First-principles data

We ran LDA on Ba2CuAgF12 (C2/m) (remark: doubtful: it includes the strain energy of another functional's geometry) and found that its ΔH_mix relative to BaAgF6 (C2/m) and BaCuF6 (C2/m) is 0.252 meV/atom.